With SCAN, we obtain for rhombohedral HfTeHI in R3m, No. 160 a mean electron mass of 0.65 electron masses.
Calculations on the (1 1 0) face of tetragonal Ba4Mg5Y in P4/mmm, No. 123 (d_slab = 8.7 Å) with HSE (remark: doubtful: it includes the strain energy of another functional's geometry) yield a surface energy of 0.5 J/m².
Calculations on tetragonal Hf4AlP in I422, No. 97 with MACE-MPA-0 (machine-learned potential) yield an elastic constant C44 of 84.72 GPa, a Poisson's ratio (Hill average) of 0.287, a longitudinal speed of sound in a polycrystal of 4.672 km/s, a transverse speed of sound in a polycrystal of 2.554 km/s and an elastic Debye temperature of 318.0 K.
With N12, we obtain for the (0 0 1) face of monoclinic Sr4RhAg in C2/c, No. 15 (d_slab = 11.5 Å) a work function of 2.2 eV.
Calculations on tetragonal Au2BrI in P4_2cm, No. 101 with optB88-vdW yield a theoretical band gap of 1.3 eV.
Calculations on a Si-on-Ge substitution (site 1 of 3) in orthorhombic BaGe2 (site fraction 1/32) with rev-vdW-DF2 (remark: doubtful: it includes the strain energy of another functional's geometry) yield a substitution energy of 0.4 eV.
With r2SCAN+D3(BJ), we obtain for a neutral Rh vacancy in a sheet of BiRhBr6 (32-atom supercell, referenced to the pure elements) (remark: doubtful: it includes the strain energy of another functional's geometry) a defect formation energy of 3.5 eV.
With SevenNet-0 (machine-learned potential), we obtain for orthorhombic ZnSiO3 in Pnma, No. 62 a shear modulus (Hill average) of 119.9 GPa, a Young's modulus (Hill average) of 305.4 GPa and a Poisson's ratio (Hill average) of 0.274.
Calculations on an Y-on-Sc substitution (next to 12 Al, 1 Hf and 3 Sc) in rhombohedral Sc3HfAl8 in R3m, No. 160 (site fraction 1/12) with vdW-DF-cx yield a density of states within about 0.4 eV of the Fermi level of 0.502 states/eV per atom.
With r²SCAN, we obtain for a Si-on-Al substitution in orthorhombic AgAlSnSe4 in Imma, No. 74 (site fraction 1/4) a substitution energy of 2.2 eV.
With r2SCAN+D3(BJ)-ATM, we obtain for a neutral Ta vacancy (next to 3 C and 3 N) in monoclinic Ta4WC2N3 in Cm, No. 8 (30-atom supercell, referenced to the pure elements) a defect formation energy of 4.6 eV.
Calculations on tetragonal PuPt2Si2 in P4/nmm, No. 129 with GGA-PBEsol (remark: not the ground state) yield a density of states within about 0.4 eV of the Fermi level of 1.756 states/eV per atom, a spin polarisation near the Fermi level of 71.68 % and a largest spin moment on one atom of 4.937 μB.
Calculations on the neutral Pt self-interstitial in tetragonal SrZr2Pt2 in I4/mmm, No. 139 (25-atom supercell, referenced to the pure elements) with optB88-vdW (remark: doubtful: it includes the strain energy of another functional's geometry) yield a defect formation energy of -0.3 eV.
Calculations on the (1 0 0) face of triclinic LaCoN3 in P-1, No. 2 (d_slab = 12.1 Å) with HSE yield a surface energy of 0.6 J/m².
Calculations on a neutral Co vacancy (next to 8 Co and 4 Si) in tetragonal Co6AlSi in P4/mmm, No. 123 (32-atom simulation cell) with PBEsol+DMFT yield a largest lasting moment of a d shell in the paramagnet of 0.861 μB and a largest instantaneous moment of a d shell of 1.587 μB.
With HSE, we obtain for Co2Ni3PtSi6 in Pm (remark: doubtful: it includes the strain energy of another functional's geometry) an energy of formation of -0.4 eV per atom.
With r2SCANh, we obtain for monoclinic Rb2SnSb2 in C2/c, No. 15 a theoretical widest gap near the Fermi level of 1.311 eV and a theoretical gap between filled and empty levels of 1.311 eV.
Calculations on a neutral Yb vacancy in trigonal YbCd2Sb2 in P-3m1, No. 164 (30-atom simulation cell) with r²SCAN (remark: 4f levels left out) yield a theoretical widest gap near the Fermi level of 0.497 eV and a theoretical gap between filled and empty levels of 0.000 eV.
Calculations on In2GaP2Sb in Imm2 with GGA-PBEsol yield a hole mass (harmonic mean over directions) of 0.064 m_e, a shear modulus (Hill average) of 32.32 GPa, a Young's modulus (Hill average) of 82.55 GPa, a Poisson's ratio (Hill average) of 0.277 and a Vickers hardness (empirical estimate) of 4.880 GPa.
Calculations on a neutral O vacancy (2-fold site) in K2Pb2Ge2O7 in P-3 (26-atom cell) with HISS yield a theoretical widest gap near the Fermi level of 4.565 eV and a theoretical gap between filled and empty levels of 4.565 eV.
With PET-MAD-S 1.6 (machine-learned potential), we obtain for a neutral Ti vacancy (site 4 of 4) in triclinic Ti3Se5 in P-1, No. 2 (32-atom supercell, Ti-rich conditions) a defect formation energy of 3.5 eV.
With DFT-LDA, we obtain for neutral antisite Pt on the Hf sublattice in cubic MgHfPtPd in F-43m, No. 216 (32-atom supercell, referenced to the pure elements) (remark: doubtful: it includes the strain energy of another functional's geometry) a defect formation energy of 1.5 eV.
With HSE, we obtain for the (1 1 0) face of tetragonal HfTi3C2N2 in P4mm, No. 99 (d_slab = 4.4 Å) a density of states within about 0.2 eV of the Fermi level of 0.250 states/eV per atom.
Calculations on neutral antisite Sb on the P sublattice (site 2 of 3) in monoclinic Ga7P3As2Sb2 in Cm, No. 8 (42-atom supercell, referenced to the pure elements) with PET-OMat-S+D3(BJ) (machine-learned potential) yield a defect formation energy of 0.5 eV.
With r²SCAN, we obtain for the (0 0 1) face of orthorhombic RbInPo in Cmcm, No. 63 (d_slab = 8.3 Å) an electron affinity of 2.7 eV.
With r²SCAN, we obtain for the (10-10) surface of PtAs in P63/mmc (13.4 Å film) a density of states within about 0.2 eV of the Fermi level of 0.466 states/eV per atom.
Calculations on the (001) surface of CsTeSe3 in P21/c (6.5 Å film) with r2SCAN+D3(BJ) yield an ionization potential of 3.8 eV.
With PET-OMat-S (machine-learned potential), we obtain for a neutral Y vacancy (3-fold site) in orthorhombic Y5Ga2Sn in Fmmm, No. 69 (32-atom supercell, referenced to the pure elements) a defect formation energy of 2.1 eV.
With vdW-DF-cx, we obtain for rhombohedral MgYLuNi9 in R3m, No. 160 (remark: doubtful) a net moment of 0.0 μB per atom.
Calculations on Pd substituting for Fe (8-fold site) in Fe3Al2Si3 in P-1 (1 in 12) with GGA-PBEsol yield a net spin moment of the cell of 1.954 μB and a largest spin moment on one atom of 0.424 μB.
Calculations on the (0001) face of La2O3-type U2N3 (d_slab = 11.3 Å) with r²SCAN yield a surface energy of 1.2 J/m².
With GGA-PBEsol, we obtain for monoclinic Ba2Ag2Al2Ga3Sn in C2, No. 5 a density of states within about 0.4 eV of the Fermi level of 0.396 states/eV per atom and an energy of mixing from BaAgAlGa2 and BaAgAlSn2 in the Imm2 structure of -10.36 meV/atom.